First-principles data

## triclinic InGa3TeSe3 [#1], neutral V(Ga) center (site 1 of 6), 32-atom host supercell
r2SCAN+D3(BJ) results
mean radial shift ⟨Δr⟩ of the defect's first neighbours (negative if inward): -0.213 Å
maximum host-atom displacement Δr_max: 1.343 Å

## orthorhombic Ga2O3 [#60], (010) facet, 7.5 Å slab
HSEsol results
computed direct band gap: 2.587 eV
lab value: bulk Ga2O3 (β, C2/m): smallest direct gap 4.9 eV (ARPES)

## tetragonal Cs2ThBr5I [#107]
HSE06 results
a-axis length: 8.209 Å
lattice parameter c: 11.78 Å

## monoclinic AlGa3O4 [#5]
r2SCAN0 results
remark: doubtful: it includes the strain energy of another functional's geometry
enthalpy of mixing ΔH_mix from the Immm end members GaO and AlO: -28.91 meV/atom

## trigonal Ti5NbCN5 [#156], neutral V(Ti) center (site 5 of 5), 48-atom host supercell
r2SCAN+SOC results
N(E) within ~0.4 eV of EF: 0.341 states/eV per atom

## Sn3SiS6 [R3]
rev-vdW-DF2 results
mean atomic volume: 23.4 A^3/atom

## monoclinic Cu6Zn5Ge [#10], Co(Cu) center (next to 4 Cu, 2 Ge and 6 Zn), site fraction 1/12
LDA results
remark: doubtful: it includes the strain energy of another functional's geometry
substitution energy: -0.15 eV

## monoclinic InGa3Al2Sb6 [#5], neutral Al(Ga) center (site 2 of 3), vs. pure elements, 36 atoms/cell
MACE-MPA-0 (machine-learned potential) results
E_f: 0.00 eV

## rhombohedral TiNb3CN3 [#160], (11-20) facet, 6.2 Å slab
HSE03 results
computed bandgap: 0.00 eV

## orthorhombic AuCu3In [#74], (100) facet, 8.2 Å slab
HSE06 results
WF: 4.42 eV

## monoclinic Ca2LaInSeS3 [#6]
MS1 results
enthalpy of formation: -1.79 eV per atom

## monoclinic SrScCuTe3 [#11], (010) facet, 8.4 Å slab
optB88-vdW results
computed bandgap: 1.33 eV

## TlAt [Fm-3m], (001) surface, 3.5 Å film
r²SCAN results
ionization energy: 5.27 eV

## tetragonal NpOSe [#129]
HSE06 results
maximum atom-resolved spin moment: 2.758 μB

## Cd5Hg3S8 [P3m1]
HSE06 results
computed largest gap near EF: 1.246 eV
computed ε(lowest unoccupied) − ε(highest occupied): 1.246 eV

## rhombohedral B4PAs2Sb [#160]
PET-MAD-S 1.6 (machine-learned potential) results
remark: without LO-TO splitting
top zone-centre optical mode: 794 cm-1

## tetragonal IrNi3 [#123]
GGA-PBEsol results
remark: without LO-TO splitting
top zone-centre optical mode: 277 cm-1

## orthorhombic Cu2CdSiS4 [#31], Ti(Cd) center, site fraction 1/4
r2SCAN+rVV10 results
total spin moment ms of the cell: 2 μB
maximum atom-resolved spin moment: 1.525 μB

## ZrPd4Al3 [R-3m], Hf substituting for Zr, 1 in 4
HISS results
N(E) within ~0.4 eV of EF: 0.346 states/eV per atom

## tetragonal Zn5S4Te [#82]
MACE-MPA-0 (machine-learned potential) results
elastic modulus C44: 40.91 GPa
Poisson's ratio νH in the Hill approximation: 0.296
speed of sound (longitudinal, polycrystalline): 4.760 km/s
shear sound speed (polycrystalline): 2.561 km/s
θD from the mean sound velocity: 304.5 K

## orthorhombic Ca3LaGe2 [#26], (110) facet, 12.7 Å slab
HISS results
WF: 3.43 eV

## tetragonal MgSnBi2 [#122], (110) facet, 14.2 Å slab
PBEsol+D3(BJ) results
remark: doubtful: it includes the strain energy of another functional's geometry
surface energy γ: 0.60 J/m²

## triclinic IrIn6Se2S [#1]
SevenNet-l3i5 (machine-learned potential) results
Hill-averaged shear modulus GH: 8.77 GPa
E_VRH: 23.94 GPa
Poisson's ratio νH in the Hill approximation: 0.364

## rhombohedral FeNiTi2O6 [#146]
GGA-PBEsol results
net spin moment: 0.60 μB per atom